Computed values

DFT (LDA) gives a (11-20)-oriented surface of AlNbN2 (R-3m) (film thickness 5.8 Å) a work function Φ of 4.07 eV. DFT-PBEsol gives the (110) surface of Ni2Au3Al3 (P4mm) (9.2 Å film) a work function Φ of 4.75 eV. DFT (LDA) gives a 2D sheet of Ta2Te (P4/nmm) (2-layer slab) a work function Φ of 4.04 eV. DFT-PBE gives the (100) surface of PdNiGe2 (Pmn21) (5.3 Å film) a work function Φ of 4.37 eV.